Fe21W2B6 (Fm-3m, no. 225) by r2SCAN -> formation energy -0.11 eV per atom